V_O near the m-ZrO₂(001)/a-SiO₂ interface, 3.5 Å into the amorphous SiO2 from interface 2, at a site bonded to 2 Si / r²SCAN (remark: one site in one model; a metastable level in HSE06; the same calculation in HSE06 missed its lab check) / CTL (+1/0) relative to the m-ZrO₂ VBM 0.55 eV